The (001) facet of Cs₂Po₅ (C2/m, monoclinic) (10.6 Å thick film) was studied in DFT-HSE06, where its calculated smallest direct gap equals 0.725 eV.
Within HISS+SOC, the (112̄0) facet of AuBrCa₂O₂ (R3̄m, rhombohedral) (7.5 Å thick film) is found to have a calculated smallest direct gap of 3.948 eV.